First-principles data

* TaPdPt in No. 40: DFT-r2SCAN Vzz(Pt) -17.5 ×10²¹ V/m², quadrupole asymmetry parameter for platinum 0.01
* SnS1−xTex (x = 0.25) in No. 62, random alloy: DFT-HSE06 band gap to the lowest conduction state at the zone centre (Γ) 1.32 eV
* PdAg6Au in No. 187: DFT-r2SCAN Vzz(Pd) 0.11 ×10²¹ V/m², magnitude of the Pd quadrupole coupling constant 1.78 MHz, highest Pd NQR frequency 0.534 MHz, Vzz(Au) 1.99 ×10²¹ V/m², quadrupole asymmetry parameter for gold 0.00
* I41md TaAs(001) on R-3m Ge4As2Te7(0001): r2SCAN+rVV10 (remark: this method failed a lab check: work of separation) work of separation 0.44 J/m^2
* VPd14Sn in No. 123: r2SCAN with spin–orbit coupling MAE density 0.016 MJ/m³, magnetic anisotropy ΔE 0.025 meV per magnetic atom
* SmCd2 in No. 191: DFT-r2SCAN ΔE_hull 0.0 meV/atom
* HfCu2Au2 in No. 166: DFT-r2SCAN Vzz(Hf) 0.57 ×10²¹ V/m², magnitude of the Hf quadrupole coupling constant 46.2 MHz, highest Hf NQR frequency 9.91 MHz
* half-Heusler TiRhSb in F-43m, electrons: HSE06 with spin–orbit coupling 900 K Seebeck coefficient when doped to 1e+18 carriers per cubic centimeter -826 μV K⁻¹, 900 K Seebeck coefficient when doped to 1e+19 carriers per cubic centimeter -657 μV K⁻¹, 900 K Seebeck coefficient when doped to 1e+20 carriers per cubic centimeter -459 μV K⁻¹, 900 K Seebeck coefficient when doped to 1e+21 carriers per cubic centimeter -265 μV K⁻¹
* MgPd2Zn2 in No. 127: DFT-r2SCAN daylight transmittance of a 10 nm film 33 %
* KNbI3Cl3 in No. 160: r2SCAN+rVV10 shifted to the HSE06 gap coefficient of direct absorption for 589 nm light 19 per μm
* Ti0.9Ta0.1O1.76N0.2/gallium nitride: DFT-r2SCAN (remark: a learned potential made the glass) dielectric film density 4.019 g/cm^3, optical permittivity of the dielectric 5.151
* La2AgCuO2S2 in No. 115: r2SCAN with spin–orbit coupling undoped a-axis Seebeck coefficient at 900 K -486 μV K⁻¹, undoped c-axis Seebeck coefficient at 900 K -887 μV K⁻¹
* Mn2Cu3Ge in P63/mmc: r2SCAN with spin–orbit coupling Mn orbital magnetic moment (spin quantization axis along [120]) 0.006 μB, orbital moment μL of Mn for spins parallel to the c axis 0.012 μB
* BaRhTeO6 in No. 149: DFT-r2SCAN root-mean-square displacement of Ba along one axis at 0 K 0.039 Å, root-mean-square displacement of Rh along one axis at 0 K 0.032 Å, root-mean-square displacement of Te along one axis at 0 K 0.031 Å, root-mean-square displacement of O along one axis at 0 K 0.057 Å
* Cu2AuZn3 in No. 65: DFT-r2SCAN Vzz(Au) 9.13 ×10²¹ V/m², quadrupole asymmetry parameter for gold 0.10
* CrMnFeGe in No. 119: DFT-r2SCAN calculated band-gap energy 0.0 eV
* HgCdTe2 in No. 62: r2SCAN+rVV10 Vzz(Hg) 47.0 ×10²¹ V/m², quadrupole asymmetry parameter for mercury 0.01, magnitude of the Hg quadrupole coupling constant 439 MHz, highest Hg NQR frequency 220 MHz
* AuGa in Pnma: DFT-r2SCAN Vzz(Au) -9.21 ×10²¹ V/m², quadrupole asymmetry parameter for gold 0.83, magnitude of the Au quadrupole coupling constant 122 MHz, highest Au NQR frequency 67.4 MHz
* Ir2ZrIn in No. 47, 193Ir Mössbauer spectrum: DFT-r2SCAN ΔEQ(Ir) 1.68 mm/s, Vzz(Ir) 9.91 ×10²¹ V/m², quadrupole asymmetry parameter for iridium 0.80
* Ag3CrCl2F6 in No. 12: DFT-r2SCAN Curie transition temperature 136 K, mean-field transition temperature TMF 178 K, Curie-Weiss temperature θCW 178 K, bandwidth of the spin-wave dispersion 80 meV
* Mg4Zr3 in No. 139: DFT-r2SCAN energy of the lowest plasmon mode 12.73 eV, spectral extent of optical hyperbolicity 0.00 eV
* LaY2Bi2 in No. 127: r2SCAN+rVV10 lanthanum 5d occupation number per atom 2.4, mean energy of the filled lanthanum 5d states measured from the Fermi level -1.68 eV, lanthanum 4f occupation number per atom 0.1, mean energy of the filled lanthanum 4f states measured from the Fermi level -1.50 eV, yttrium 4d occupation number per atom 2.0, mean energy of the filled yttrium 4d states measured from the Fermi level -2.07 eV
* Cs2Sc2UTe6 in C2/m: DFT-HSE06 calculated band-gap energy 1.8 eV
* Ca2BiZrO6 in R3: DFT-r2SCAN net magnetization 0.0 μB/atom